Calculated properties

Pr2MgGe2 [P4/mbm] | r²SCAN | crystal density 5.98 g/cc | decomposition energy (negative if stable) -29 meV per atom | total density of states (TDOS) at E_F 0.35 per eV per atom
hexagonal perovskite Ba5Nb4O15 | r²SCAN | crystal density 6.24 g/cc | decomposition energy (negative if stable) -42 meV per atom | atomisation energy per atom 6.48 eV per atom
Hf36F [P-3m1], no spin | r²SCAN | crystal density 13.19 g/cc | atomisation energy per atom 6.32 eV per atom | total density of states (TDOS) at E_F 0.612 per eV per atom
olivine lithium ferrophosphate | r2SCAN+rVV10 | crystal density 3.69 g/cc | decomposition energy (negative if stable) 5 meV per atom | atomisation energy per atom 5.32 eV per atom; vs experimental value: density 3.58 g/cm³ (triphylite)
Th3OsTe2 [C2/m] | r2SCAN+rVV10 | crystal density 10.26 g/cc | decomposition energy (negative if stable) -37 meV per atom | atomisation energy per atom 6.46 eV per atom | total density of states (TDOS) at E_F 0.80 per eV per atom
YCuOSe [P4/nmm] | PBEsol | crystal density 6.49 g/cc | decomposition energy (negative if stable) 10 meV per atom
Ba2VSe4 [Pnma] | r²SCAN | crystal density 5.00 g/cc | decomposition energy (negative if stable) 12 meV per atom | atomisation energy per atom 4.43 eV per atom | total density of states (TDOS) at E_F 0.23 per eV per atom
KAlTe2 [I4/mcm] | r2SCAN+rVV10 | crystal density 4.21 g/cc | decomposition energy (negative if stable) -84 meV per atom | atomisation energy per atom 3.37 eV per atom
ZrPtZn5 [P4/mmm] | r²SCAN | crystal density 8.74 g/cc | decomposition energy (negative if stable) 25 meV per atom | atomisation energy per atom 3.09 eV per atom | total density of states (TDOS) at E_F 0.30 per eV per atom
Sr7Al12ZrO24Se2 [Cm] | r²SCAN | crystal density 3.28 g/cc | decomposition energy (negative if stable) 83 meV per atom | atomisation energy per atom 6.08 eV per atom
TaIn15As16 [I-43m] | r2SCAN+rVV10 | crystal density 5.75 g/cc | decomposition energy (negative if stable) 80 meV per atom | atomisation energy per atom 3.33 eV per atom | total density of states (TDOS) at E_F 0.03 per eV per atom
WC-type vanadium(III) nitride | r²SCAN | crystal density 6.36 g/cc | decomposition energy (negative if stable) -188 meV per atom | atomisation energy per atom 6.09 eV per atom | total density of states (TDOS) at E_F 0.10 per eV per atom; vs experimental value: VN (cubic, Fm-3m): cohesive energy 6.24 eV per atom (atomization enthalpy at 298 K, thermochemical cycle); VN (phase not stated): density 6.13 g/cm³ (cubic)
La3RuSn2 [Pnma] | r²SCAN | crystal density 6.91 g/cc | decomposition energy (negative if stable) 27 meV per atom | atomisation energy per atom 4.83 eV per atom | total density of states (TDOS) at E_F 0.69 per eV per atom
thulium oxysulfide [P-3m1] | HSE06 | crystal density 8.61 g/cc | decomposition energy (negative if stable) -96 meV per atom; vs experimental value: density 8.59 g/cm³ (X-ray)
Sr2ScRuO6 [C2/m] | r2SCAN+rVV10 | crystal density 5.52 g/cc | decomposition energy (negative if stable) -77 meV per atom | atomisation energy per atom 6.01 eV per atom
Rh6CuIn3Ga2 [Cmmm] | r²SCAN | crystal density 10.83 g/cc | decomposition energy (negative if stable) 29 meV per atom | atomisation energy per atom 4.63 eV per atom | total density of states (TDOS) at E_F 0.23 per eV per atom